First-principles data

Q: What does SevenNet-l3i5 (machine-learned potential) give for intermetallic PdPt₃Al₈ (space group #221)?
A: The enthalpy of formation is -0.85 eV/atom.

Q: What does HSE06+D3(BJ) give for the sodium palladium chloride Na₂PdCl₆ (space group #148)?
A: The enthalpy of formation is -1.19 eV/atom.

Q: What does DFT-PBEsol give for CsRbCu6Se4 (space group Cm)?
A: The enthalpy of formation is -0.43 eV/atom.

Task: estimate the MS0 result for BaSrCdLaTe₄ (space group #10) (remark: doubtful: it includes the strain energy of another functional's geometry).
Answer: enthalpy of formation -1.38 eV/atom

Q: What does DFT (LDA) give for Pb₂GeO₄ (space group #139)?
A: The enthalpy of formation is -1.55 eV/atom.

Task: estimate the WC result for Li4ZrS4 (space group I-42m).
Answer: enthalpy of formation -1.39 eV/atom

Q: What does DFT-PBEsol give for ordered Ta₀.₅Nb₀.₅As (space group #156)?
A: The enthalpy of formation is 0.12 eV/atom.

Q: What does PET-OMat-S (machine-learned potential) give for intermetallic CoPt₃ (space group #129)?
A: The enthalpy of formation is -0.02 eV/atom.

Task: estimate the vdW-DF-cx result for TiSSe (space group #7) (remark: doubtful: it includes the strain energy of another functional's geometry).
Answer: enthalpy of formation -0.98 eV/atom

Task: estimate the rMS-RPBEl result for Ba2Mg3Sb2O2 (space group I4/mmm) (remark: doubtful: it includes the strain energy of another functional's geometry).
Answer: enthalpy of formation -1.47 eV/atom

Q: What does DFT (LDA) give for the barium lead silver oxide BaPb₂Ag₃O₆ (space group #12)?
A: The enthalpy of formation is -1.20 eV/atom.

Q: What does DFT-PBEsol give for Si₅C₃Ge₂ (space group #156)?
A: The enthalpy of formation is 0.25 eV/atom.